DFT results

According to r2SCAN meta-GGA, Pt1 Sc1 Sn1 [P-62c] has a density of 10.20 g cm⁻³, a formation energy ΔE_cp relative to the most competing phases of 28 meV per atom, a cohesive energy of 5.40 eV per atom and a density of states at the Fermi level of 0.44 per eV per atom. At the r2SCAN meta-GGA level, B2 K1 O6 P1 [P21] shows a density of 2.92 g cm⁻³ and a cohesive energy of 5.84 eV per atom.